CaBiTaO5 (space group #61), (011)-oriented surface
functional: DFT (r2SCAN)
remark: perhaps lowered by a distortion
surface energy: 0.9 J/m2

CaRh3Ge7 (space group R-3c), (10-10) surface
functional: r²SCAN+rVV10
surface energy: 1.4 J/m2

Ba3W2O9 (space group R-3c), (01-12) surface
functional: DFT (r2SCAN)
surface energy: 0.5 J/m2

InO (space group #139), (101)-oriented surface
functional: DFT (r2SCAN)
surface energy: 0.7 J/m2

Zr2NbC (space group #12), (100)-oriented surface
functional: DFT (r2SCAN)
surface energy: 1.4 J/m2

ThTa2O7 (space group C2/m), (40-1) surface
functional: DFT (r2SCAN)
surface energy: 1.0 J/m2

BaSrDySbO6 (space group F-43m), (111) surface
functional: DFT (r2SCAN)
remark: perhaps lowered by a distortion
surface energy: 1.7 J/m2

Na2Pd2Sb (space group #15), (11-1)-oriented surface
functional: DFT (r2SCAN)
surface energy: 0.6 J/m2

SmIO5 (space group #15), (110)-oriented surface
functional: r²SCAN+rVV10
remark: may be polar
surface energy: 1.1 J/m2

orthorhombic CaVO3 (space group #62), (021)-oriented surface
functional: DFT (r2SCAN)
remark: perhaps lowered by a distortion
surface energy: 1.1 J/m2

Co2FeAl (space group Fm-3m), (210) surface
functional: DFT (r2SCAN)
surface energy: 2.8 J/m2

Cu2Sn (space group #194), (10-12)-oriented surface
functional: r²SCAN+rVV10
remark: perhaps lowered by a distortion
surface energy: 0.3 J/m2

Ag2ZnMnO4 (space group P2/c), (010) surface
functional: r²SCAN+U
surface energy: 0.9 J/m2

Sc2O3 (space group #167), (01-12)-oriented surface
functional: DFT (r2SCAN)
surface energy: 1.4 J/m2

Mg2In7 (space group #12), (203)-oriented surface
functional: DFT (r2SCAN)
surface energy: 0.5 J/m2